{"formula": "amorphous Ni57.5Nb42.5", "xc": "r2SCAN meta-GGA", "remark": "a learned potential made the glass", "specific heat capacity in the harmonic approximation at 100 K [J g⁻¹ K⁻¹]": 0.206, "specific heat capacity in the harmonic approximation at 150 K [J g⁻¹ K⁻¹]": 0.266, "specific heat capacity in the harmonic approximation at 200 K [J g⁻¹ K⁻¹]": 0.295, "specific heat capacity in the harmonic approximation at 250 K [J g⁻¹ K⁻¹]": 0.310, "specific heat capacity in the harmonic approximation at 300 K [J g⁻¹ K⁻¹]": 0.319, "specific heat capacity in the harmonic approximation at 400 K [J g⁻¹ K⁻¹]": 0.328}
{"formula": "a-(Ga2O3)0.418(SnO2)0.582", "xc": "r2SCAN+rVV10", "remark": "a learned potential made the glass", "specific heat capacity in the harmonic approximation at 100 K [J g⁻¹ K⁻¹]": 0.176, "specific heat capacity in the harmonic approximation at 150 K [J g⁻¹ K⁻¹]": 0.265, "specific heat capacity in the harmonic approximation at 200 K [J g⁻¹ K⁻¹]": 0.336, "specific heat capacity in the harmonic approximation at 250 K [J g⁻¹ K⁻¹]": 0.389, "specific heat capacity in the harmonic approximation at 300 K [J g⁻¹ K⁻¹]": 0.429, "specific heat capacity in the harmonic approximation at 400 K [J g⁻¹ K⁻¹]": 0.481}
{"formula": "amorphous Si75Ca25 oxynitride with 51% N", "xc": "r2SCAN+rVV10", "remark": "a learned potential made the glass", "specific heat capacity in the harmonic approximation at 500 K [J g⁻¹ K⁻¹]": 0.922, "specific heat capacity in the harmonic approximation at 600 K [J g⁻¹ K⁻¹]": 0.979}
{"formula": "amorphous Ag25Se75", "xc": "r2SCAN+rVV10", "remark": "a learned potential made the glass", "specific heat capacity in the harmonic approximation at 500 K [J g⁻¹ K⁻¹]": 0.286, "specific heat capacity in the harmonic approximation at 600 K [J g⁻¹ K⁻¹]": 0.287}
{"formula": "a-(In2O3)0.37(SnO2)0.411(ZnO)0.219", "xc": "r2SCAN+rVV10", "remark": "a learned potential made the glass", "specific heat capacity in the harmonic approximation at 500 K [J g⁻¹ K⁻¹]": 0.436, "specific heat capacity in the harmonic approximation at 600 K [J g⁻¹ K⁻¹]": 0.449}
{"formula": "Co38Ni33B29 amorphous alloy", "xc": "r2SCAN meta-GGA", "remark": "a learned potential made the glass", "specific heat capacity in the harmonic approximation at 500 K [J g⁻¹ K⁻¹]": 0.518, "specific heat capacity in the harmonic approximation at 600 K [J g⁻¹ K⁻¹]": 0.529}
{"formula": "a-In6Ge46Se48", "xc": "r2SCAN+rVV10", "remark": "a learned potential made the glass", "specific heat capacity in the harmonic approximation at 100 K [J g⁻¹ K⁻¹]": 0.224, "specific heat capacity in the harmonic approximation at 150 K [J g⁻¹ K⁻¹]": 0.267, "specific heat capacity in the harmonic approximation at 200 K [J g⁻¹ K⁻¹]": 0.287, "specific heat capacity in the harmonic approximation at 250 K [J g⁻¹ K⁻¹]": 0.298, "specific heat capacity in the harmonic approximation at 300 K [J g⁻¹ K⁻¹]": 0.304, "specific heat capacity in the harmonic approximation at 400 K [J g⁻¹ K⁻¹]": 0.310}
{"formula": "amorphous Ti88Nb12 oxide", "xc": "r2SCAN+rVV10", "remark": "a learned potential made the glass", "specific heat capacity in the harmonic approximation at 100 K [J g⁻¹ K⁻¹]": 0.236, "specific heat capacity in the harmonic approximation at 150 K [J g⁻¹ K⁻¹]": 0.379, "specific heat capacity in the harmonic approximation at 200 K [J g⁻¹ K⁻¹]": 0.494, "specific heat capacity in the harmonic approximation at 250 K [J g⁻¹ K⁻¹]": 0.581, "specific heat capacity in the harmonic approximation at 300 K [J g⁻¹ K⁻¹]": 0.645, "specific heat capacity in the harmonic approximation at 400 K [J g⁻¹ K⁻¹]": 0.728}
{"formula": "Fe80Si7B13 amorphous alloy", "xc": "r2SCAN meta-GGA", "remark": "a learned potential made the glass", "specific heat capacity in the harmonic approximation at 100 K [J g⁻¹ K⁻¹]": 0.234, "specific heat capacity in the harmonic approximation at 150 K [J g⁻¹ K⁻¹]": 0.335, "specific heat capacity in the harmonic approximation at 200 K [J g⁻¹ K⁻¹]": 0.394, "specific heat capacity in the harmonic approximation at 250 K [J g⁻¹ K⁻¹]": 0.431, "specific heat capacity in the harmonic approximation at 300 K [J g⁻¹ K⁻¹]": 0.454, "specific heat capacity in the harmonic approximation at 400 K [J g⁻¹ K⁻¹]": 0.480}
{"formula": "amorphous Ge40Si23S37", "xc": "r2SCAN+rVV10", "remark": "a learned potential made the glass", "specific heat capacity in the harmonic approximation at 100 K [J g⁻¹ K⁻¹]": 0.259, "specific heat capacity in the harmonic approximation at 150 K [J g⁻¹ K⁻¹]": 0.346, "specific heat capacity in the harmonic approximation at 200 K [J g⁻¹ K⁻¹]": 0.401, "specific heat capacity in the harmonic approximation at 250 K [J g⁻¹ K⁻¹]": 0.436, "specific heat capacity in the harmonic approximation at 300 K [J g⁻¹ K⁻¹]": 0.459, "specific heat capacity in the harmonic approximation at 400 K [J g⁻¹ K⁻¹]": 0.486}
{"formula": "amorphous Si65B35 oxynitride with 65% N", "xc": "r2SCAN+rVV10", "remark": "a learned potential made the glass", "specific heat capacity in the harmonic approximation at 100 K [J g⁻¹ K⁻¹]": 0.199, "specific heat capacity in the harmonic approximation at 150 K [J g⁻¹ K⁻¹]": 0.354, "specific heat capacity in the harmonic approximation at 200 K [J g⁻¹ K⁻¹]": 0.498, "specific heat capacity in the harmonic approximation at 250 K [J g⁻¹ K⁻¹]": 0.627, "specific heat capacity in the harmonic approximation at 300 K [J g⁻¹ K⁻¹]": 0.739, "specific heat capacity in the harmonic approximation at 400 K [J g⁻¹ K⁻¹]": 0.915}
{"formula": "a-Hf0.51Zr0.29Lu0.12Si0.08O1.203N0.491", "xc": "r2SCAN+rVV10", "remark": "a learned potential made the glass", "specific heat capacity in the harmonic approximation at 500 K [J g⁻¹ K⁻¹]": 0.357, "specific heat capacity in the harmonic approximation at 600 K [J g⁻¹ K⁻¹]": 0.370}
{"formula": "a-As32Te29Se39", "xc": "r2SCAN+rVV10", "remark": "a learned potential made the glass", "specific heat capacity in the harmonic approximation at 500 K [J g⁻¹ K⁻¹]": 0.268, "specific heat capacity in the harmonic approximation at 600 K [J g⁻¹ K⁻¹]": 0.269}
{"formula": "amorphous B67Si33 oxynitride with 26% N", "xc": "r2SCAN+rVV10", "remark": "a learned potential made the glass", "specific heat capacity in the harmonic approximation at 500 K [J g⁻¹ K⁻¹]": 1.13, "specific heat capacity in the harmonic approximation at 600 K [J g⁻¹ K⁻¹]": 1.23}
{"formula": "Fe44Co24B32 amorphous alloy", "xc": "r2SCAN meta-GGA", "remark": "a learned potential made the glass", "specific heat capacity in the harmonic approximation at 500 K [J g⁻¹ K⁻¹]": 0.546, "specific heat capacity in the harmonic approximation at 600 K [J g⁻¹ K⁻¹]": 0.559}
{"formula": "amorphous As30Ge24Te26Se20", "xc": "r2SCAN+rVV10", "remark": "a learned potential made the glass", "specific heat capacity in the harmonic approximation at 500 K [J g⁻¹ K⁻¹]": 0.276, "specific heat capacity in the harmonic approximation at 600 K [J g⁻¹ K⁻¹]": 0.277}
{"formula": "a-(Ta2O5)0.587(ZrO2)0.413", "xc": "r2SCAN+rVV10", "remark": "a learned potential made the glass", "specific heat capacity in the harmonic approximation at 100 K [J g⁻¹ K⁻¹]": 0.134, "specific heat capacity in the harmonic approximation at 150 K [J g⁻¹ K⁻¹]": 0.200, "specific heat capacity in the harmonic approximation at 200 K [J g⁻¹ K⁻¹]": 0.251, "specific heat capacity in the harmonic approximation at 250 K [J g⁻¹ K⁻¹]": 0.290, "specific heat capacity in the harmonic approximation at 300 K [J g⁻¹ K⁻¹]": 0.319, "specific heat capacity in the harmonic approximation at 400 K [J g⁻¹ K⁻¹]": 0.357}
{"formula": "amorphous Al78Si22 oxynitride with 50% N", "xc": "r2SCAN+rVV10", "remark": "a learned potential made the glass", "specific heat capacity in the harmonic approximation at 100 K [J g⁻¹ K⁻¹]": 0.196, "specific heat capacity in the harmonic approximation at 150 K [J g⁻¹ K⁻¹]": 0.365, "specific heat capacity in the harmonic approximation at 200 K [J g⁻¹ K⁻¹]": 0.519, "specific heat capacity in the harmonic approximation at 250 K [J g⁻¹ K⁻¹]": 0.649, "specific heat capacity in the harmonic approximation at 300 K [J g⁻¹ K⁻¹]": 0.755, "specific heat capacity in the harmonic approximation at 400 K [J g⁻¹ K⁻¹]": 0.904}
{"formula": "a-Al0.53Si0.39B0.08O0.956N0.493", "xc": "r2SCAN+rVV10", "remark": "a learned potential made the glass", "specific heat capacity in the harmonic approximation at 100 K [J g⁻¹ K⁻¹]": 0.216, "specific heat capacity in the harmonic approximation at 150 K [J g⁻¹ K⁻¹]": 0.381, "specific heat capacity in the harmonic approximation at 200 K [J g⁻¹ K⁻¹]": 0.529, "specific heat capacity in the harmonic approximation at 250 K [J g⁻¹ K⁻¹]": 0.653, "specific heat capacity in the harmonic approximation at 300 K [J g⁻¹ K⁻¹]": 0.756, "specific heat capacity in the harmonic approximation at 400 K [J g⁻¹ K⁻¹]": 0.907}
{"formula": "a-As50Sb20Te30 (at.%)", "xc": "r2SCAN+rVV10", "remark": "a learned potential made the glass", "specific heat capacity in the harmonic approximation at 100 K [J g⁻¹ K⁻¹]": 0.190, "specific heat capacity in the harmonic approximation at 150 K [J g⁻¹ K⁻¹]": 0.218, "specific heat capacity in the harmonic approximation at 200 K [J g⁻¹ K⁻¹]": 0.230, "specific heat capacity in the harmonic approximation at 250 K [J g⁻¹ K⁻¹]": 0.237, "specific heat capacity in the harmonic approximation at 300 K [J g⁻¹ K⁻¹]": 0.240, "specific heat capacity in the harmonic approximation at 400 K [J g⁻¹ K⁻¹]": 0.244}
{"formula": "amorphous Ge5Te66Se29", "xc": "r2SCAN+rVV10", "remark": "a learned potential made the glass", "specific heat capacity in the harmonic approximation at 100 K [J g⁻¹ K⁻¹]": 0.183, "specific heat capacity in the harmonic approximation at 150 K [J g⁻¹ K⁻¹]": 0.203, "specific heat capacity in the harmonic approximation at 200 K [J g⁻¹ K⁻¹]": 0.212, "specific heat capacity in the harmonic approximation at 250 K [J g⁻¹ K⁻¹]": 0.216, "specific heat capacity in the harmonic approximation at 300 K [J g⁻¹ K⁻¹]": 0.219, "specific heat capacity in the harmonic approximation at 400 K [J g⁻¹ K⁻¹]": 0.222}
{"formula": "a-(Al2O3)0.418(SiO2)0.468(SrO)0.113", "xc": "r2SCAN+rVV10", "remark": "a learned potential made the glass", "specific heat capacity in the harmonic approximation at 100 K [J g⁻¹ K⁻¹]": 0.242, "specific heat capacity in the harmonic approximation at 150 K [J g⁻¹ K⁻¹]": 0.393, "specific heat capacity in the harmonic approximation at 200 K [J g⁻¹ K⁻¹]": 0.521, "specific heat capacity in the harmonic approximation at 250 K [J g⁻¹ K⁻¹]": 0.628, "specific heat capacity in the harmonic approximation at 300 K [J g⁻¹ K⁻¹]": 0.715, "specific heat capacity in the harmonic approximation at 400 K [J g⁻¹ K⁻¹]": 0.839}
{"formula": "amorphous 24.7Li2O-75.3B2O3 (mol%)", "xc": "r2SCAN+rVV10", "remark": "a learned potential made the glass", "specific heat capacity in the harmonic approximation at 500 K [J g⁻¹ K⁻¹]": 1.37, "specific heat capacity in the harmonic approximation at 600 K [J g⁻¹ K⁻¹]": 1.48}
{"formula": "a-(TiO2)0.75(Al2O3)0.25", "xc": "r2SCAN+rVV10", "remark": "a learned potential made the glass", "specific heat capacity in the harmonic approximation at 100 K [J g⁻¹ K⁻¹]": 0.229, "specific heat capacity in the harmonic approximation at 150 K [J g⁻¹ K⁻¹]": 0.388, "specific heat capacity in the harmonic approximation at 200 K [J g⁻¹ K⁻¹]": 0.522, "specific heat capacity in the harmonic approximation at 250 K [J g⁻¹ K⁻¹]": 0.627, "specific heat capacity in the harmonic approximation at 300 K [J g⁻¹ K⁻¹]": 0.708, "specific heat capacity in the harmonic approximation at 400 K [J g⁻¹ K⁻¹]": 0.815}
{"formula": "a-Ge24Si10Te25Se41", "xc": "r2SCAN+rVV10", "remark": "a learned potential made the glass", "specific heat capacity in the harmonic approximation at 500 K [J g⁻¹ K⁻¹]": 0.288, "specific heat capacity in the harmonic approximation at 600 K [J g⁻¹ K⁻¹]": 0.290}
{"formula": "a-Sn8Sb27Se65", "xc": "r2SCAN+rVV10", "remark": "a learned potential made the glass", "specific heat capacity in the harmonic approximation at 100 K [J g⁻¹ K⁻¹]": 0.203, "specific heat capacity in the harmonic approximation at 150 K [J g⁻¹ K⁻¹]": 0.233, "specific heat capacity in the harmonic approximation at 200 K [J g⁻¹ K⁻¹]": 0.246, "specific heat capacity in the harmonic approximation at 250 K [J g⁻¹ K⁻¹]": 0.253, "specific heat capacity in the harmonic approximation at 300 K [J g⁻¹ K⁻¹]": 0.257, "specific heat capacity in the harmonic approximation at 400 K [J g⁻¹ K⁻¹]": 0.261}
{"formula": "a-As37Se63", "xc": "r2SCAN+rVV10", "remark": "a learned potential made the glass", "specific heat capacity in the harmonic approximation at 100 K [J g⁻¹ K⁻¹]": 0.226, "specific heat capacity in the harmonic approximation at 150 K [J g⁻¹ K⁻¹]": 0.268, "specific heat capacity in the harmonic approximation at 200 K [J g⁻¹ K⁻¹]": 0.289, "specific heat capacity in the harmonic approximation at 250 K [J g⁻¹ K⁻¹]": 0.300, "specific heat capacity in the harmonic approximation at 300 K [J g⁻¹ K⁻¹]": 0.306, "specific heat capacity in the harmonic approximation at 400 K [J g⁻¹ K⁻¹]": 0.313}
{"formula": "a-Si33C67 (at.%, 2.208 g/cc)", "xc": "r2SCAN+rVV10", "remark": "a learned potential made the glass", "specific heat capacity in the harmonic approximation at 100 K [J g⁻¹ K⁻¹]": 0.205, "specific heat capacity in the harmonic approximation at 150 K [J g⁻¹ K⁻¹]": 0.379, "specific heat capacity in the harmonic approximation at 200 K [J g⁻¹ K⁻¹]": 0.538, "specific heat capacity in the harmonic approximation at 250 K [J g⁻¹ K⁻¹]": 0.675, "specific heat capacity in the harmonic approximation at 300 K [J g⁻¹ K⁻¹]": 0.789, "specific heat capacity in the harmonic approximation at 400 K [J g⁻¹ K⁻¹]": 0.961}
{"formula": "a-(ZnO)0.684(Ga2O3)0.316", "xc": "r2SCAN+rVV10", "remark": "a learned potential made the glass", "specific heat capacity in the harmonic approximation at 100 K [J g⁻¹ K⁻¹]": 0.227, "specific heat capacity in the harmonic approximation at 150 K [J g⁻¹ K⁻¹]": 0.323, "specific heat capacity in the harmonic approximation at 200 K [J g⁻¹ K⁻¹]": 0.397, "specific heat capacity in the harmonic approximation at 250 K [J g⁻¹ K⁻¹]": 0.453, "specific heat capacity in the harmonic approximation at 300 K [J g⁻¹ K⁻¹]": 0.493, "specific heat capacity in the harmonic approximation at 400 K [J g⁻¹ K⁻¹]": 0.546}
{"formula": "Fe62Co12B26 amorphous alloy", "xc": "r2SCAN meta-GGA", "remark": "a learned potential made the glass", "specific heat capacity in the harmonic approximation at 500 K [J g⁻¹ K⁻¹]": 0.523, "specific heat capacity in the harmonic approximation at 600 K [J g⁻¹ K⁻¹]": 0.533}
{"formula": "a-(SiO2)0.93(B2O3)0.07", "xc": "r2SCAN+rVV10", "remark": "a learned potential made the glass; the cells have voids", "specific heat capacity in the harmonic approximation at 100 K [J g⁻¹ K⁻¹]": 0.265, "specific heat capacity in the harmonic approximation at 150 K [J g⁻¹ K⁻¹]": 0.414, "specific heat capacity in the harmonic approximation at 200 K [J g⁻¹ K⁻¹]": 0.542, "specific heat capacity in the harmonic approximation at 250 K [J g⁻¹ K⁻¹]": 0.651, "specific heat capacity in the harmonic approximation at 300 K [J g⁻¹ K⁻¹]": 0.745, "specific heat capacity in the harmonic approximation at 400 K [J g⁻¹ K⁻¹]": 0.890}
{"formula": "amorphous Hf51Zr29Lu12Ti8 oxide", "xc": "r2SCAN+rVV10", "remark": "a learned potential made the glass", "specific heat capacity in the harmonic approximation at 100 K [J g⁻¹ K⁻¹]": 0.131, "specific heat capacity in the harmonic approximation at 150 K [J g⁻¹ K⁻¹]": 0.199, "specific heat capacity in the harmonic approximation at 200 K [J g⁻¹ K⁻¹]": 0.253, "specific heat capacity in the harmonic approximation at 250 K [J g⁻¹ K⁻¹]": 0.293, "specific heat capacity in the harmonic approximation at 300 K [J g⁻¹ K⁻¹]": 0.322, "specific heat capacity in the harmonic approximation at 400 K [J g⁻¹ K⁻¹]": 0.359}